crystal & theory & interatomic distance R(In-N) of the newly created bond in the first product [Å] & Mayer bond order of the new In-N bond in the first product & Hirshfeld charge of In in the first product [e] & distance between the newly bonded Al and C atoms in the second product [Å] & Mayer's bond order for the new aluminum-carbon bond in the second-listed product & Hirshfeld (stockholder) charge on the second product's Al atom [e] \\
\hline
gas-phase ligand exchange In(CH3)3 + Al(N(CH3)2)3 → In(N(CH3)2)(CH3)2 + Al(N(CH3)2)2(CH3) & ωB97X-D3(BJ) & 2.02 & 0.99 & 0.60 & 1.95 & 1.10 & 0.57 \\